compound	symmetry	case	functional	result
CuAu6	R-3m	Vac_Cu (q = 0) center, supercell size: 28 atoms, chemical potential limit: Cu-rich	PET-MAD-S 1.6 (machine-learned potential)	defect formation enthalpy ΔH_f 0.59 eV
Pb3SnSe4	Pm-3m	-	GGA-PBEsol	E_form -0.50 eV per atom